DFT results

Pd7B3 (space group P63mc)
functional: DFT (r2SCAN)
bulk elastic modulus: 189 GPa

Na2CdOF2 (space group I4/mmm)
functional: r2SCAN+rVV10
bulk elastic modulus: 86 GPa

chalcopyrite ZnSnN2 (space group I-42d)
functional: r2SCAN+rVV10
bulk elastic modulus: 156 GPa

NbRh3 (space group Pm-3m)
functional: DFT (r2SCAN)
bulk elastic modulus: 274 GPa

BeB2O4 (space group P21/m)
functional: DFT (r2SCAN)
bulk elastic modulus: 253 GPa

CoNi2B2 (space group C2/m)
functional: DFT (r2SCAN)
bulk elastic modulus: 264 GPa

LuZrO3F (space group R-3m)
functional: DFT (r2SCAN)
bulk elastic modulus: 193 GPa

Ti2Fe3Al (space group P63/mmc)
functional: DFT (r2SCAN)
bulk elastic modulus: 140 GPa

Fr5BiH2 (space group Ibam)
functional: r2SCAN+rVV10
bulk elastic modulus: 10 GPa

Fe2TiSi (space group Cmcm)
functional: DFT (r2SCAN)
bulk elastic modulus: 244 GPa

CoTeO4 (space group I41md)
functional: r2SCAN+U
bulk elastic modulus: 172 GPa

Ti3Mn2FeN (space group Fd-3m)
functional: DFT (PBEsol)
bulk elastic modulus: 225 GPa

Mn2Sc2SiF6 (space group Fd-3m)
functional: r2SCAN+U
bulk elastic modulus: 79 GPa

V(AsO3)(O2) (space group Cc)
functional: DFT (r2SCAN)
bulk elastic modulus: 14 GPa

Cu2CdMnIn2O6 (space group Pm)
functional: r2SCAN+U
bulk elastic modulus: 127 GPa

CoNi5Si3 (space group Pnma)
functional: DFT (r2SCAN)
bulk elastic modulus: 220 GPa